Simulation summary

Compound  Symmetry  Theory  Result
V3BC  P2_1/m  r2SCAN meta-GGA  heat of formation -0.67 eV per atom
LiCo2P3O10  P2_1/m  r²SCAN+U  magnetization M 0.00 μ_B/atom
Sc2Pd  I4/mcm  DFT (PBE)  heat of formation -0.56 eV per atom
SiHF3  P2_1/c  r²SCAN+D4  atomic volume 14.2 A^3/atom
TiBeC  P6_3/mmc  r2SCAN meta-GGA  heat of formation -0.63 eV per atom
(HNO3)2(Cl2)  P-1  r²SCAN+D4  heat of formation -0.40 eV per atom
W7Co4B7Te2  Cm  r²SCAN+rVV10  atomic volume 12.4 A^3/atom
Mn5P2Te2  P-3m1  r2SCAN meta-GGA  atomic volume 19.7 A^3/atom